Calculated properties

MgZrSi₂O₇ [C2, #5]
functional: DFT (r2SCAN)
lattice constant a: 6.506 Å
lattice constant b: 8.451 Å
lattice constant c: 4.715 Å

Zr₄OsRu₃Fe₄Sn₄ [P4̄3m, #215]
functional: PET-OMat-S (machine-learned potential)
shear modulus (Hill average): 93.01 GPa
Young's modulus (Hill average): 235.8 GPa
elastic constant C11: 291.5 GPa
elastic constant C12: 108.2 GPa
elastic constant C44: 93.93 GPa
highest zone-centre vibration of the computed cell: 254.8 cm⁻¹

La₄GeTe₃ [Cmmm, #65]
functional: SG4
density of states within about 0.4 eV of the Fermi level: 0.475 states/eV per atom

SiBiTe₃, neutral Te antisite on the Bi site in a sheet, 30-atom cell
functional: DFT-PBEsol
work function: 4.13 eV

ordered InP₀.₆Sb₀.₄(100) surface [C2, #5], 14.5 Å film
functional: DFT (LDA)
ionization energy: 4.41 eV

SrUSe2O8 [P-1], neutral O vacancy (site 3 of 8), 24-atom cell
functional: DSH
theoretical gap between filled and empty levels: 3.986 eV

barium metavanadate [C2/m, #12]
functional: hybrid DFT (HSE06)
theoretical widest gap near the Fermi level: 4.471 eV
theoretical gap between filled and empty levels: 4.471 eV

MgCoB [P4/nmm, #129], neutral vacant Mg site, 24-atom cell
functional: hybrid DFT (HSE06)
density of states within about 0.4 eV of the Fermi level: 0.221 states/eV per atom